First-principles data

With DFT-HSE06, we obtain for Chevrel-phase YMo6Se8 (r2SCAN-optimized geometry) an areal ballistic conductance for transport normal to the (0001) plane of 0.226 ×10¹⁵ S/m², an areal ballistic conductance for transport normal to the (10-10) plane of 0.0973 ×10¹⁵ S/m², an areal ballistic conductance for transport normal to the (11-20) plane of 0.0983 ×10¹⁵ S/m² and an areal ballistic conductance for transport normal to the (10-11) plane of 0.149 ×10¹⁵ S/m².
Calculations on antiperovskite La3InN in Pm-3m, cubic (r2SCAN-optimized geometry) with DFT-HSE06 (remark: without dispersion, so weakly bound layers or chains may lie too far apart) yield an areal ballistic conductance for transport normal to the (001) plane of 0.269 ×10¹⁵ S/m², an areal ballistic conductance for transport normal to the (110) plane of 0.283 ×10¹⁵ S/m² and an areal ballistic conductance for transport normal to the (111) plane of 0.291 ×10¹⁵ S/m².
Calculations on V3Ga2N in P4132, cubic (r2SCAN-optimized geometry) with DFT-r2SCAN (remark: a lower, magnetic state may exist) yield an areal ballistic conductance for transport normal to the (001) plane of 0.171 ×10¹⁵ S/m², an areal ballistic conductance for transport normal to the (110) plane of 0.175 ×10¹⁵ S/m² and an areal ballistic conductance for transport normal to the (111) plane of 0.176 ×10¹⁵ S/m².
With r²SCAN + SOC, we obtain for YRuSi in Pnma (r2SCAN structure, axes b < a < c) an areal ballistic conductance for transport normal to the (111) plane of 0.486 ×10¹⁵ S/m².
Calculations on SrGa2H2 in P-3m1, trigonal (r2SCAN-optimized geometry) with r²SCAN + SOC (remark: its Fermi surface is small, so slight doping could change this greatly) yield an areal ballistic conductance for transport normal to the (0001) plane of 0.0374 ×10¹⁵ S/m², an areal ballistic conductance for transport normal to the (10-10) plane of 0.0437 ×10¹⁵ S/m², an areal ballistic conductance for transport normal to the (11-20) plane of 0.0432 ×10¹⁵ S/m² and an areal ballistic conductance for transport normal to the (10-11) plane of 0.0409 ×10¹⁵ S/m².
With r²SCAN + SOC, we obtain for SrPdCd2 in Cmcm, orthorhombic (r2SCAN-optimized geometry with lattice parameters a < c < b) an areal ballistic conductance for transport normal to the (001) plane of 0.547 ×10¹⁵ S/m², an areal ballistic conductance for transport normal to the (100) plane of 0.476 ×10¹⁵ S/m², an areal ballistic conductance for transport normal to the (010) plane of 0.311 ×10¹⁵ S/m², an areal ballistic conductance for transport normal to the (110) plane of 0.477 ×10¹⁵ S/m², an areal ballistic conductance for transport normal to the (101) plane of 0.515 ×10¹⁵ S/m² and an areal ballistic conductance for transport normal to the (011) plane of 0.492 ×10¹⁵ S/m².
Calculations on beta1-NiZn (r2SCAN-optimized geometry) with DFT-PBEsol yield an areal ballistic conductance for transport normal to the (001) plane of 1.05 ×10¹⁵ S/m², an areal ballistic conductance for transport normal to the (100) plane of 0.699 ×10¹⁵ S/m², an areal ballistic conductance for transport normal to the (110) plane of 0.606 ×10¹⁵ S/m², an areal ballistic conductance for transport normal to the (101) plane of 0.787 ×10¹⁵ S/m² and an areal ballistic conductance for transport normal to the (111) plane of 0.740 ×10¹⁵ S/m².
With TASK, we obtain for Mg2Cu in Fddd, orthorhombic (cell axes in order of increasing length a, b, c) (remark: not checked against measurements) an areal ballistic conductance for transport normal to the (111) plane of 0.497 ×10¹⁵ S/m² and a ballistic conductance per area, mean over all planes of 0.465 ×10¹⁵ S/m².
Calculations on CaAuAl in Pnma, orthorhombic (at the r2SCAN equilibrium geometry, lattice constants ordered b < a < c) with DFT-PBEsol yield an areal ballistic conductance for transport normal to the (001) plane of 0.362 ×10¹⁵ S/m², an areal ballistic conductance for transport normal to the (100) plane of 0.319 ×10¹⁵ S/m², an areal ballistic conductance for transport normal to the (010) plane of 0.417 ×10¹⁵ S/m², an areal ballistic conductance for transport normal to the (110) plane of 0.401 ×10¹⁵ S/m², an areal ballistic conductance for transport normal to the (101) plane of 0.354 ×10¹⁵ S/m² and an areal ballistic conductance for transport normal to the (011) plane of 0.421 ×10¹⁵ S/m².
With LAK, we obtain for Pd2Tl in Pnma, orthorhombic (at the r2SCAN equilibrium geometry, lattice constants ordered b < a < c) an areal ballistic conductance for transport normal to the (111) plane of 0.520 ×10¹⁵ S/m².
Calculations on B1 NbC with RPBE (remark: not checked against measurements) yield an areal ballistic conductance for transport normal to the (001) plane of 0.911 ×10¹⁵ S/m², an areal ballistic conductance for transport normal to the (110) plane of 1.04 ×10¹⁵ S/m², an areal ballistic conductance for transport normal to the (111) plane of 1.09 ×10¹⁵ S/m² and a ballistic conductance per area, mean over all planes of 1.03 ×10¹⁵ S/m².
Calculations on ZrCuGe in Pnma, orthorhombic (at the r2SCAN equilibrium geometry, lattice constants ordered b < a < c) with LAK yield an areal ballistic conductance for transport normal to the (111) plane of 0.359 ×10¹⁵ S/m².